According to r2SCAN, Ca1 Ge1 K2 S4 Sn1 in Cm (remark: doubtful) has a directionally averaged hole effective mass (harmonic mean) of 0.493 m0. At the r²SCAN+D3(BJ) level, As1 Cl1 Se1 in P3m1 (at 2 GPa) shows a lowest optical phonon frequency at Γ (imaginary shown as negative) of 103.8 1/cm.